First-principles data

- rutile HfO2 (P42/mnm): TPSS calculated E_gap 4.02 eV; vs experiment: HfO2 (phase not stated): band gap = 5.8 eV (approximate value)
- PtIrGeSi (Pmn21), +2% uniaxial strain along [010]: CHGNet 0.3.0 (machine-learned potential) mean atomic volume 15.8 Å^3/atom